Simulation summary

Q: What does PBEsol give for a tin atom occupying an indium lattice site (SnIn) (site 6 of 6) in IrIn6Se2S (P1) (3.33% Sn doping)?
A: The near-Fermi-level density of states (DOS, window half-width ≈ 0.4 eV) is 0.230 states/eV per atom.

Task: estimate the HLE16 result for Cs2AuMnBr6 (I4/mmm) (remark: doubtful: the gap is so narrow that the bands may be inverted).
Answer: directionally averaged hole effective mass (harmonic mean) 0.379 m₀